We ran DFT (PBE) on Al2AsSb (P3m1) and found that its theoretical band gap is 0.24 eV.
We ran WC on an isolated sheet of bismuth vanadium bromide (BiVBr$_{6}$) (uniaxial ε = +3% along the shortest lattice translation) (remark: doubtful: the gap is so narrow that the bands may be crossed or inverted) and found that its theoretical band gap is 0.09 eV.